Simulation summary

[SCAN+rVV10] NiRuTa2Si2 in R3m, #160, neutral Si self-interstitial (Si_i), 24-atom cell, from the pure elements (remark: doubtful: it includes the strain energy of another functional's geometry): energy of formation = 1.66 eV
[r2SCAN+D3(BJ)] Y2CI2 in P-3m1, neutral C vacancy, 45-atom cell, from the pure elements (remark: doubtful): energy of formation = 1.48 eV
[SevenNet-0 (machine-learned potential)] MgZn2-type Ni2U(10-10) slab, 4.2 Å film: surface energy = 1.72 J m-2
[rev-vdW-DF2] AsP5 in Cm, #8 (remark: doubtful: the gap is so narrow that the bands may be inverted): me* = 0.34 m0
[HSE06] NbTiHf2N4 in R3m, #160: calculated energy band gap = 0.00 eV
[HSE06+D3(BJ)] TaTe3 in P21/m, #11, neutral missing Ta atom (VTa) (site 1 of 2), 32-atom cell: calculated gap between the highest occupied and lowest unoccupied levels = 0.000 eV
[HSE06] AuAgRh2Ba4N2 in I4/mmm, #139: ΔHf = -0.54 eV/atom
[HSE06] Sr6Se2TeS3 in Cm, #8: average distance between Te and its 6 nearest neighbours = 3.224 Å, average distance between S and its 6 nearest neighbours = 3.071 Å